Relaxed structures from a DFT study of the etch step (*O)SiF3 + HF(g) + MeOH(g) → *OH + CH3OH(g) + SiF4(g) (HF breaking the last Si-O back bond, with MeOH as the proton's relay; once the site has reacted with 2 HF) on amorphous SiO2 with 4.1 OH per nm²

They can include metastable forms, forms that only their symmetry keeps from distorting, and reference structures, such as a clean host or a free molecule. Many lattices were held, and may come from another functional. Learned potentials proposed many of the starting structures, and made any amorphous part.

A slab (1 C, 4 F, 18 H, 60 O and 29 Si atoms), relaxed in r2SCAN+rVV10 with the first 34 atoms held:
112
Lattice="12.0481 0 0 -0.1842 12.0409 0 0 0 27.5" pbc="T T F"
H 6.495 8.504 6
H 1.397 2.37 6.221
H 5.891 4.253 6.189
H 11.44 11.547 6.235
O 0.269 11.591 6.618
O 0.771 2.226 6.933
O 8.161 3.645 7.092
H 10.633 4.226 7.212
Si 6.606 3.958 7.436
Si 6.571 8.685 7.449
Si 0.771 0.764 7.654
O 7.192 10.182 7.743
H 2.94 4.14 7.884
Si 9.444 3.98 8.027
O 5.941 2.668 8.148
O 7.549 7.546 8.092
O 5.076 8.57 8.086
O 2.237 0.405 8.21
O 6.488 5.182 8.481
O 9.145 0.083 8.704
O 11.695 0.874 8.784
O 9.067 5.368 8.81
O 3.884 10.753 8.875
O 9.703 2.679 8.951
Si 7.654 6.183 8.968
Si 7.948 10.878 9
Si 3.326 0.06 9.347
Si 10.2 1.178 9.301
Si 4.285 9.267 9.312
O 8.806 9.659 9.647
O 2.968 8.441 9.835
O 6.863 11.426 10.101
O 5.329 9.28 10.562
O 2.308 11.819 10.685
Si 2.959 4.272 9.344
O 2.972 5.869 9.489
Si 5.346 2.518 9.647
O 4.475 1.153 9.659
O 4.327 3.713 9.999
O 1.732 3.566 10.167
O 7.341 6.464 10.526
Si 2.869 7.022 10.586
O 6.574 2.651 10.686
O 10.275 1.064 10.908
Si 9.264 9.514 11.198
O 1.446 6.8 11.334
O 10.807 9.903 11.41
O 4.168 7.033 11.57
O 11.713 3.128 11.736
Si 1.283 3.257 11.704
O 9.016 8.026 11.748
Si 7.148 11.521 11.717
O 9.016 3.175 11.873
Si 4.99 8.408 11.92
Si 10.368 2.264 11.998
Si 7.516 2.528 11.997
Si 7.689 7.121 11.954
O 7.796 0.95 12.147
O 8.369 10.534 12.064
Si 2.044 0.264 12.151
O 2 1.894 12.252
O 0.354 11.774 12.323
O 6.436 8.006 12.505
O 1.707 4.528 12.648
Si 11.597 10.435 12.707
Si 1.215 6.08 12.77
O 5.966 11.166 12.768
O 4.003 9.235 12.89
O 8.019 6.024 13.078
O 0.503 9.221 13.168
O 6.737 3.034 13.317
O 11.733 6.111 13.324
O 2.774 11.593 13.283
O 10.45 1.613 13.472
O 2.024 7.053 13.81
O 10.603 10.96 13.891
H 7.188 3.634 13.952
Si 3.432 10.277 13.989
H 6.585 1.406 14.405
Si 1.259 8.407 14.354
Si 6.109 11.191 14.422
Si 10.692 0.413 14.508
Si 8.239 6.158 14.685
Si 11.332 6.448 14.884
O 2.357 9.455 14.918
O 4.626 10.771 14.941
O 6.698 0.618 14.966
O 9.753 6.657 14.983
O 7.132 10.056 14.954
O 8.004 4.608 15.142
O 0.053 0.678 15.311
O 0.114 7.793 15.342
H 7.174 8.079 15.278
O 7.182 7.117 15.416
H 7.999 10.243 15.35
H 0.311 1.591 15.466
O 9.462 0.408 15.553
O 11.749 5.208 15.858
H 8.087 4.307 16.051
H 0.525 5.307 16.341
H 0.019 11.249 16.416
F 9.407 9.721 16.458
H 10.355 9.955 16.476
O 11.817 10.331 16.619
Si 8.826 0.862 16.936
F 8.207 2.311 16.852
F 7.569 11.914 17.486
H 1.482 9.922 17.721
C 0.395 9.897 17.83
F 9.973 0.958 18.015
H 0.075 8.87 17.997
H 0.087 10.516 18.678

A slab (14 H, 59 O and 28 Si atoms), relaxed in r2SCAN+rVV10 with the first 34 atoms held:
101
Lattice="12.0481 0 0 -0.1842 12.0409 0 0 0 27.5" pbc="T T F"
H 6.495 8.504 6
H 1.397 2.37 6.221
H 5.891 4.253 6.189
H 11.44 11.547 6.235
O 0.269 11.591 6.618
O 0.771 2.226 6.933
O 8.161 3.645 7.092
H 10.633 4.226 7.212
Si 6.606 3.958 7.436
Si 6.571 8.685 7.449
Si 0.771 0.764 7.654
O 7.192 10.182 7.743
H 2.94 4.14 7.884
Si 9.444 3.98 8.027
O 5.941 2.668 8.148
O 7.549 7.546 8.092
O 5.076 8.57 8.086
O 2.237 0.405 8.21
O 6.488 5.182 8.481
O 9.145 0.083 8.704
O 11.695 0.874 8.784
O 9.067 5.368 8.81
O 3.884 10.753 8.875
O 9.703 2.679 8.951
Si 7.654 6.183 8.968
Si 7.948 10.878 9
Si 3.326 0.06 9.347
Si 10.2 1.178 9.301
Si 4.285 9.267 9.312
O 8.806 9.659 9.647
O 2.968 8.441 9.835
O 6.863 11.426 10.101
O 5.329 9.28 10.562
O 2.308 11.819 10.685
Si 2.942 4.27 9.352
O 2.975 5.868 9.495
Si 5.345 2.52 9.649
O 4.485 1.148 9.661
O 4.31 3.701 10.002
O 1.707 3.589 10.189
O 7.347 6.468 10.528
Si 2.871 7.023 10.591
O 6.579 2.679 10.687
O 10.262 1.04 10.905
Si 9.285 9.524 11.192
O 1.456 6.794 11.35
O 10.838 9.891 11.368
O 4.17 7.041 11.577
Si 1.278 3.25 11.731
Si 7.157 11.522 11.709
O 11.719 3.054 11.811
O 9.02 8.041 11.752
O 9.043 3.141 11.915
Si 7.693 7.136 11.949
Si 4.992 8.415 11.922
Si 7.525 2.541 11.996
Si 2.053 0.279 12.149
Si 10.371 2.183 12.054
O 8.399 10.56 12.058
O 7.758 0.958 12.153
O 2.047 1.904 12.243
O 0.363 11.789 12.318
O 6.444 8.027 12.501
O 1.686 4.527 12.676
Si 11.652 10.41 12.661
Si 1.219 6.084 12.789
O 5.973 11.151 12.757
O 4.018 9.244 12.903
O 0.63 9.22 13.046
O 8.003 6.045 13.087
O 6.753 3.067 13.322
O 2.799 11.616 13.274
O 11.741 6.147 13.351
O 10.399 1.46 13.492
O 2.044 7.045 13.832
H 7.206 3.685 13.927
O 10.666 10.819 13.881
Si 3.443 10.302 13.984
Si 1.298 8.432 14.304
H 6.543 1.462 14.369
Si 6.105 11.226 14.401
Si 10.627 0.257 14.553
Si 8.234 6.27 14.683
O 6.733 0.669 14.905
Si 11.293 6.573 14.878
O 9.721 6.872 14.926
O 2.365 9.489 14.911
O 4.638 10.806 14.94
O 7.18 10.164 14.999
O 8.056 4.738 15.226
H 8.054 10.55 15.2
H 8.511 0.582 15.345
O 0.096 7.927 15.277
H 7.175 8.192 15.257
O 11.953 0.679 15.392
O 7.157 7.229 15.391
O 9.327 0.072 15.506
O 11.55 5.375 15.938
H 0.198 0.093 16.094
H 0.384 5.014 16.051
H 8.145 4.561 16.165

A slab (14 H, 59 O and 28 Si atoms), relaxed in r2SCAN+rVV10 with the first 34 atoms held:
101
Lattice="12.0481 0 0 -0.1842 12.0409 0 0 0 27.5" pbc="T T F"
H 6.495 8.504 6
H 1.397 2.37 6.221
H 5.891 4.253 6.189
H 11.44 11.547 6.235
O 0.269 11.591 6.618
O 0.771 2.226 6.933
O 8.161 3.645 7.092
H 10.633 4.226 7.212
Si 6.606 3.958 7.436
Si 6.571 8.685 7.449
Si 0.771 0.764 7.654
O 7.192 10.182 7.743
H 2.94 4.14 7.884
Si 9.444 3.98 8.027
O 5.941 2.668 8.148
O 7.549 7.546 8.092
O 5.076 8.57 8.086
O 2.237 0.405 8.21
O 6.488 5.182 8.481
O 9.145 0.083 8.704
O 11.695 0.874 8.784
O 9.067 5.368 8.81
O 3.884 10.753 8.875
O 9.703 2.679 8.951
Si 7.654 6.183 8.968
Si 7.948 10.878 9
Si 3.326 0.06 9.347
Si 10.2 1.178 9.301
Si 4.285 9.267 9.312
O 8.806 9.659 9.647
O 2.968 8.441 9.835
O 6.863 11.426 10.101
O 5.329 9.28 10.562
O 2.308 11.819 10.685
Si 2.967 4.265 9.348
O 2.976 5.864 9.484
Si 5.353 2.512 9.648
O 4.475 1.153 9.659
O 4.339 3.712 10.004
O 1.744 3.56 10.182
O 7.319 6.471 10.521
Si 2.872 7.017 10.58
O 6.598 2.632 10.673
O 10.276 1.032 10.904
Si 9.218 9.522 11.216
O 1.452 6.786 11.332
O 10.757 9.923 11.443
O 4.173 7.028 11.561
Si 1.301 3.238 11.719
Si 7.101 11.541 11.722
O 11.739 3.066 11.766
O 8.991 8.023 11.751
O 9.07 3.146 11.873
Si 4.979 8.409 11.918
Si 10.396 2.198 12.027
Si 7.557 2.536 11.973
Si 7.664 7.121 11.951
Si 2.046 0.257 12.148
O 8.278 10.503 12.083
O 7.797 0.957 12.19
O 2.037 1.883 12.262
O 0.349 11.778 12.324
O 6.419 8.01 12.527
O 1.705 4.517 12.66
Si 11.601 10.426 12.714
O 5.824 11.294 12.683
Si 1.221 6.069 12.768
O 3.971 9.224 12.874
O 7.977 6.007 13.063
O 0.541 9.211 13.114
O 6.8 3.188 13.248
O 11.74 6.115 13.327
O 2.734 11.578 13.308
O 10.445 1.522 13.488
O 2.034 7.036 13.809
H 7.366 3.627 13.915
Si 3.421 10.258 13.99
O 10.674 10.925 13.954
H 6.067 1.891 14.151
Si 1.27 8.396 14.323
Si 5.85 11.641 14.319
Si 10.811 0.393 14.582
O 5.69 1.133 14.636
Si 8.286 6.117 14.653
Si 11.27 6.526 14.849
O 9.706 6.871 14.87
O 2.347 9.443 14.919
O 4.625 10.75 14.921
O 7.198 11.052 14.972
H 0.983 0.459 15.074
O 8.329 4.56 15.141
H 7.938 11.639 15.208
O 0.102 7.833 15.31
H 6.937 7.799 15.276
O 0.124 0.751 15.39
O 7.123 6.875 15.47
O 9.599 0.474 15.678
H 9.068 4.263 15.681
O 11.428 5.27 15.87
H 0.245 4.885 16.034
H 9.818 0.176 16.565
